Calculated properties

Within HSE12, the (100) surface of CuTiGe in I4/mmm, no. 139 (10.8-Å-thick slab) is found to have a calculated bandgap of 0.00 eV.